Computed values

α-cristobalite SiO2(101) with 4.9 single silanols per nm², band of the rock of CH3 bonded to N (mixed with the antisymmetric deformation of CH3 bonded to N; the highest in wavenumber of 3 such; 3 modes per cell) at the reacting site after the step Ge-O-H* + Hf(NMe2)4 → Ge-O-Hf(NMe2)3* + HNMe2 (earlier: GeCl4 binds at O-H and loses Cl as HCl, then H2O replaces the grafted group's Cl with OH, releasing HCl (three times)), 1.6 nm² cell / DFT (PBEsol) (remark: such values missed their lab check in r2SCAN+rVV10; the product may have lower forms) / intensity-weighted mean harmonic frequency 1229 cm⁻¹